First-principles data

CuScO2 in P2/c, wavelength: 193; HSE06 with independent particles, at long wavelengths; long-wave refractive index by independent particles on HSE06's bands 2.09; long-wave birefringence by independent particles on HSE06's bands 0.128
BaNiF6 in R-3m, wavelength: 193; HSE06 with independent particles, at long wavelengths; long-wave refractive index by independent particles on HSE06's bands 1.72; long-wave birefringence by independent particles on HSE06's bands 0.028
Zr3TiO4S4 in P4mm, No. 99, wavelength: 193; HSE06 with independent particles, at long wavelengths; long-wave refractive index by independent particles on HSE06's bands 3.06; long-wave birefringence by independent particles on HSE06's bands 0.075